Simulation summary

DFT (r2SCAN) predicts that the cubic K$_2$O$_{12}$Sn$_2$W$_3$(111) surface [No. 199] (remark: may be polar) has a surface energy of 0.41 J/m².
HSEsol gives orthorhombic BeSe$_2$Zn [No. 26] a volume of 19.4 Å³ per atom.